amorphous In-Zn oxide (In:Zn = 2:1), O atom (bonded to 2 In and 2 Zn; 3.15 Å from the defect) at interstitial H (charge +1; as a hydroxyl; nearest metals Zn at 2.3 Å, In at 2.6 Å, In at 2.7 Å, In at 2.8 Å and In at 2.8 Å) by r2SCAN (remark: not checked against measurements; a learned potential made the glass; without the cell's charged background, about 0.2 eV higher per unit of positive charge; with the core hole its sign may differ) => initial-state chemical shift of the O 1s binding energy from its mean in the defect-free film 0.33 eV, initial-state O 1s core-level binding energy shift relative to the same atom in the defect-free structure 0.07 eV
MgF2 (bulk) [P42/mnm], etch reaction MgF2(s) + NH3(g) → MgF2(NH3)(g) by r2SCAN+rVV10 => overall energy of reaction per atom etched 3.09 eV
the reaction star-C4* → CCC* + C* on Si-terminated TaSi2(10-12), star-C4: three bare carbon atoms around a fourth by harmonic transition-state theory on optB88-vdW//rev-vdW-DF2 (remark: the same calculation in rev-vdW-DF2 missed its lab check on barriers; the surface itself rearranges; a lower minimum than the products' lies just after the saddle) => log10(k_rev/s⁻¹) at 300 °C, per site at unit coverages 6.6
gas-phase reaction Bi(CF3)Cl2 → BiCl2 + CF3 by a collision-limit estimate on CCSD(T)//PBE0-D3(BJ) (remark: not checked against measurements) => upper bound on log10(k∞/s⁻¹) at 200 °C -1.7, upper bound on log10(k∞/s⁻¹) at 300 °C 1.9, upper bound on log10(k∞/s⁻¹) at 400 °C 4.4
free-standing monolayer 1T-PtS2 with two S vacancies, one in each face and as close as they can be, periodic boundary conditions, 46-atom sheet by r2SCAN+rVV10 => HOMO level (vacuum level = 0) -6.14 eV, E_LUMO − E_vac -5.29 eV
(Ga, Ta):HfO2, antipolar orthorhombic Pbca, Ga/(all cations) = 12.5%, Ta/(all cations) = 12.5%, cell and ions relaxed to zero stress, single Hf24Ga4Ta4O64 SQS cell by HSE06 on r2SCAN+rVV10 geometries (remark: not checked against measurements) => energy relative to the polar o-phase (Pca2_1) 23.5 meV per formula unit
cubic diamond (C), vacancy paired with the vacancy, charge 0, spin 1, about C2 symmetry, nucleus: C with 3 C at 1.49 to 1.51 Å, 2.73 Å from the atom with the most spin, mean of 2 alike by DD-PBE0 on HSE06 geometries (remark: the ground state is unsure; may be spin-contaminated) => isotropic HFCC for ¹³C 90.9 MHz, ¹³C anisotropic hyperfine parameter b (A∥ = a + 2b) 25.3 MHz, Voronoi atomic spin population ρ 0.485 electrons
clean RuAl(110), F atom (bonded to Si, and to Ru of the surface) of intact adsorbed SiF4, adsorbate coverage of 1.00 per nm² by RPBE ΔSCF on r2SCAN+rVV10 geometries (remark: its lab check passed, but had no case like this; partly dissociated, with a bond stretched by over 18%; at best metastable, as a reacted form is lower) => F 1s BE (vs. EF, one-point calibration to experiment) 685.26 eV
HfCl3* on Si-terminated HfSi(210) (cell axes b < c < a) by r2SCAN+rVV10//rev-vdW-DF2 (remark: the same calculation in rev-vdW-DF2 missed its lab check) => adsorption energy ΔE_ads (exothermic negative) -4.02 eV, formation energy with Hf(s), HCl(g) and H2(g) as reference states -6.83 eV
Zr-doped wurtzite GaN with Zr on 18.8% of cation sites and charge-compensating vacancies on 6.25% of cation sites, cell and ions relaxed to zero stress, single Ga36Zr9N48 SQS cell by r2SCAN+rVV10 => mass per unit volume 5.774 g/cc, effective IR-active phonon frequency for E ⊥ c 501 cm⁻¹, effective polar phonon frequency parallel to c 353 cm⁻¹
gaseous Si(SH)4 by PBE0-D3(BJ) => dipole moment 0.01 D, HOMO energy level -7.63 eV, theoretical HOMO-LUMO separation 6.94 eV, E_ZPE 104.8 kJ mol⁻¹, absolute entropy at 298 K (standard state) 391 J/(mol K), harmonic wavenumber of the most intense infrared absorption 549 cm⁻¹
amorphous In-Ga oxide (In:Ga = 1:1), Ga atom (bonded to 4 O; 3.60 Å from the defect) at an O vacancy holding one H (charge +1; as H on metal; the missing O was bonded to 2 In and 1 Ga; nearest metals Ga at 1.7 Å, In at 2.1 Å, In at 2.8 Å, Ga at 3.1 Å and Ga at 3.2 Å) by LAK on r2SCAN geometries (remark: such values missed their lab check; a learned potential made the glass) => ⁷¹Ga quadrupolar coupling constant C_Q -19.5 MHz
diamond cubic Si, substitutional Zn paired with substitutional Zn, charge -1, spin 1/2, about C2h symmetry, nucleus: Si with 1 Zn at 2.33 Å and 3 Si at 2.33 to 2.36 Å, 4.02 Å from the atom with the most spin, mean of 2 alike by r2SCAN on HSE06 geometries (remark: probably depends on the cell's size) => Voronoi atomic spin population ρ 0.002 electrons
Ni on Al(110) in pseudomorphic registry, 2 ML by r2SCAN+rVV10 => vacuum level relative to the Fermi level 4.23 eV, nearest-neighbor distance from the first layer to substrate Al 2.33 Å, unsigned Hirshfeld spin moment per atom in the outermost layer 0.64 Bohr magnetons, d-band center (εd) of the topmost layer relative to EF -1.47 eV
gas-phase dissociative electron attachment e⁻ + Al(NMe3) → Al⁻ + NMe3 by ωB97M-V//ωB97X-D3(BJ) (remark: not checked against measurements) => 0 K thermochemical threshold energy 0.24 eV
gaseous Mo(iPr)Cl4, name: tetrachloro(isopropyl)molybdenum by ωB97M-V//ωB97X-D3(BJ) (remark: not checked against measurements) => AEA 3.77 eV
amorphous HfO2 with 6.7 OH per nm², reaction O-H* + HfCp(OMe)3 → O-Hf(C5H5)(OMe)2* + MeOH (HfCp(OMe)3 = (cyclopentadienyl)trimethoxohafnium), 1.19 nm² cell, gas at 10 Pa by transition-state theory on ωB97M-V//r2SCAN+rVV10 (remark: not checked against measurements; includes a surface proton's move; one patch of a glass that a learned potential made) => Arrhenius activation energy for desorption of the gaseous product at 250 °C 0.49 eV, log10(k_des/s⁻¹) of the gaseous product at 250 °C 12.2
BN [F-43m], Co at the B position, defect charge -1, spin moment 3 μB, concentration 1·10²⁰ cm⁻³, neglecting scattering by free electrons and holes by PBEsol (partly with r2SCAN force constants) + T-matrix and Boltzmann transport (remark: the same calculation in r2SCAN missed its lab check on dopants that give free carriers; the defect's scattering is probably a little low; leaves out scattering by the defect's spin or reorientation) => κL at 200 K 555 W/(m K), κL at 400 K 313 W/(m K), κL at 600 K 262 W/(m K)
polar orthorhombic Hf0.5Zr0.5O2 (space group 29) with cation-site Ca at 3.12% and compensating O vacancies on 1.56% of the O sublattice, (001) film, -1% biaxial strain, Zr16Hf15CaO63 SQS cell, homogeneous polarization switching via Pbcm with O crossing the cation planes by LDA (remark: not checked against measurements) => ferroelectric switching barrier 145.2 meV per formula unit, energy of the switched state relative to the initial state, with the dopant sites unchanged 0.6 meV per formula unit, spontaneous polarization Ps (half the switched charge along c) 65.8 μC/cm2
RhI3 adsorbed on the Al/Rh-terminated RhAl(110) surface by RPBE//rev-vdW-DF2 (remark: the same calculation in rev-vdW-DF2 missed its lab check on binding energies; some starts fell apart, so it may be short-lived) => adsorption Gibbs free energy ΔG_ads(T, p) at T = 200 °C and p = 10 Pa, harmonic approximation -2.92 eV, adsorption Gibbs free energy ΔG_ads(T, p) at T = 300 °C and p = 10 Pa, harmonic approximation -2.63 eV, adsorption Gibbs free energy ΔG_ads(T, p) at T = 400 °C and p = 10 Pa, harmonic approximation -2.34 eV
amorphous In-Ga-Zn oxide (In:Ga:Zn = 4:2:3), Zn atom (bonded to 4 O at 1.93 to 2.11 Å), defect-free, quenched sample 4 by LAK on r2SCAN geometries (remark: such values missed their lab check; a learned potential made the glass) => ⁶⁷Zn C_Q 14.9 MHz
hydroxyl-terminated α-Al2O3(0001), 15.3 bridging OH per nm², reaction O-AlMe2* + O → O-AlMe(CH2)* + OH (hydrogen abstraction by a radical; following O-H* + AlMe3 → O-AlMe2* + CH4; the grafted Al is bonded to one O and one OH of the surface), 1.37 nm² supercell by r2SCAN+rVV10 => zero-point energy correction to the adsorption energy before reaction -0.02 eV, ZPE correction to the reaction energy, separated reactants → separated products -0.13 eV
the gas-phase dissociative electron attachment e⁻ + Zr(NMe2)3 → Zr(NMe2)2 + NMe2⁻ by ωB97M-V//ωB97X-D3(BJ) (remark: not checked against measurements; a ground state's spin is unsure; spin-contaminated) => 0 K thermochemical threshold energy 3.38 eV
zinc-blende SiGe [F-43m], vacancy of Si next to a vacancy of Si, an ordered alloy, net spin 1 μB at charge +1 and 0 μB at charge 0 by DD-r2SCAN (remark: the same atoms are lower as another defect; it has rearranged away from the named sites; the spin is unsure; may be a broken-symmetry spin state) => configuration coordinate displacement ΔQ for the +1/0 transition 1.96 amu^½ Å, largest atom displacement on changing charge state, +1/0 0.10 Å
gas-phase reaction Rh(OAc)3 → Rh(OAc)2 + OAc by a collision-limit estimate on ωB97M-V//PBE0-D3(BJ) (remark: not checked against measurements) => upper bound on log10(k∞/s⁻¹) at 200 °C -12.5, upper bound on log10(k∞/s⁻¹) at 300 °C -6.8, upper bound on log10(k∞/s⁻¹) at 400 °C -2.8
Ir(211): cyclo[CH2CH2CH2CH2CH2CH]* → cyclo[CH2CH2CH2CH2CHCH]* + H* by optB88-vdW//rev-vdW-DF2 (remark: not checked against measurements) => reaction energy at infinite separation of the adsorbed species -0.65 eV
amorphous TiO2 film surface with an areal OH density of 4.1/nm², reaction O-H* + Ru(tmm)(CO)3 → O-Ru(CO)3(tmm·H)* (Ru(tmm)(CO)3 = tricarbonyl(trimethylenemethane)ruthenium) at a full inhibitor layer of acetylacetone (enol) (bound by Hacac + OH* → C5H7O2* + H2O; 2.0 per nm²), 10 Pa gas pressure, 1.46 nm² cell by transition-state theory on rev-vdW-DF2//r2SCAN+rVV10 (remark: not checked against measurements; from a constrained structure, not a true saddle; one patch of a glass that a learned potential made; with estimated vibrations) => Arrhenius activation energy of the surface reaction starting from the adsorbed state at 250 °C 1.45 eV, log10 of the first-order rate constant for reaction of the adsorbed species, in s⁻¹, at 250 °C -1.2, log10 of the backward rate constant (s⁻¹) at 250 °C 5.4, log10 of the site-normalized forward reaction rate in s⁻¹ at 250 °C, treating the reaction as irreversible -9.0
amorphous In-Ga-Zn oxide (In:Ga:Zn = 2:1:1), O atom (bonded to 3 In and 1 Ga; 2.76 Å from the defect) at interstitial H (charge +1; as a hydroxyl; nearest metals In at 2.6 Å, In at 2.8 Å, In at 2.8 Å, In at 3.0 Å and Ga at 3.1 Å) by HSE06 on r2SCAN geometries (remark: such values missed their lab check; a learned potential made the glass; the sign means little, as η is near 1) => ¹⁷O quadrupole coupling constant (C_Q) 2.70 MHz
pristine Ru(0001), C atom (bonded to 3 H and Al, and to Ru of the surface; C-Al 2.11 Å, C-surface Ru 2.34 Å) of intact adsorbed AlMe3, adsorbate coverage of 0.99 per nm² by RPBE ΔSCF on r2SCAN+rVV10 geometries (remark: not checked against measurements; at best metastable, as a reacted form is lower) => ΔBE(C 1s) vs. C bonded to 3 H and Al in AlMe3(g) (adsorbate-free surface work function added) -0.56 eV
cubic Y2O3 [Ia-3], vanadium at the Y position, Wyckoff position 24d, coordinated by 6 O at an average distance of 2.28 Å by r2SCAN (remark: this charge state isn't settled) => distance between V and its nearest neighbor O in the +3 charge state 1.76 Å, vanadium displacement from the lattice site in the +3 charge state 0.23 Å
TiSrO3 [Pm-3m], cubic perovskite structure, in tension along [110], other stresses relaxed by r2SCAN (remark: in r2SCAN the structure is unstable, or nearly so, even before it's strained; run without spin, though a magnetic state lies lower at the highest stress) => interatomic distance of the most elongated Sr-O neighbor pair at 27.5% strain in tension 3.522 Å, interatomic distance of the most elongated Sr-O neighbor pair at 30% strain in tension 3.591 Å, interatomic distance of the most elongated Sr-O neighbor pair at 32.5% strain in tension 3.660 Å, interatomic distance of the most elongated Sr-O neighbor pair at 35% strain in tension 3.729 Å, interatomic distance of the most elongated Sr-O neighbor pair at 37.5% strain in tension 3.798 Å, interatomic distance of the most elongated Sr-O neighbor pair at 40% strain in tension 3.867 Å
gas-phase reaction GeMe2(OMe)2 → GeMe(OMe)2 + Me by r2SCAN-D4//PBE0-D3(BJ) => bond dissociation enthalpy at 298 K 308.6 kJ mol⁻¹